According to PET-OMAD-S (machine-learned potential), Al1 Ca1 Ga2 Zn1 in No. 119 (+3% biaxial strain in the (001) plane, other dimensions held) has a total energy per atom referenced to zero strain of 13.39 meV per atom and a mean in-plane normal stress in the tension-positive convention of 3.517 GPa.

According to PBEsol, Cs1 Na1 O4 Os1 in No. 82 (-0.5% biaxial strain in the (100) plane) has a total energy per atom referenced to zero strain of 0.108 meV per atom and a mean in-plane normal stress in the tension-positive convention of -0.153 GPa.